- the reaction AlH(CH3)2I* → AlH(CH3)2* + I* on Al/Cu-terminated η2-CuAl(001) (axes b < c < a): optB88-vdW//rev-vdW-DF2 (remark: the same calculation in rev-vdW-DF2 missed its lab check) E_a from the adsorbed reactant 0.40 eV